| crystal | space group | system | method | calculated max. energy gap near E_F [eV] | calculated electronic gap between occupied and empty levels [eV] | total spin moment m_s of the cell [Bohr magnetons] | largest on-site spin moment [Bohr magnetons] |
|---|---|---|---|---|---|---|---|
| iron(II) tantalate (FeTa2O6) | C2/m, monoclinic | neutral missing tantalum atom, 36-atom host supercell | HSE06 | 3.257 | 3.257 | 19 | 4.066 |